Simulation summary

AgGaOS (P21/c) by PBEsol => theoretical smallest direct gap 0.719 eV
Zn4SbP3Cl4 (Cm) by r2SCAN+D3(BJ) => theoretical smallest direct gap 0.912 eV